First-principles data

1. HfWNb2N4 (space group P-6m2): GGA-PBEsol elastic stiffness coefficient c$_{33}$ 611.2 GPa, elastic stiffness coefficient c$_{44}$ 154.8 GPa, Poisson's ratio (Voigt–Reuss–Hill average) 0.269, polycrystalline P-wave velocity 6.959 km/s, v$_{t}$ (polycrystal) 3.913 km/s, Θ$_{D}$ (elastic) 591.5 K